Simulation summary

Calculations on GdCuS2 (P21/c, no. 14) with HSE12s yield a calculated energy band gap of 2.02 eV.
With MS-PBEl, we obtain for RePtFe2 (C2/m, no. 12) (remark: not the ground state; doubtful: it includes the strain energy of another functional's geometry) a mixing energy relative to ReFe and PtFe in the Pmma structure of 133.2 meV/atom.
Calculations on the Sc2GaSn3(001) surface (I41/amd, no. 141) (7.5 Å thin film) with TM yield a workfunction of 4.28 eV.
With HSE, we obtain for YNiZn3 (P21/m) (remark: doubtful: it includes the strain energy of another functional's geometry) a formation enthalpy of -0.30 eV per atom.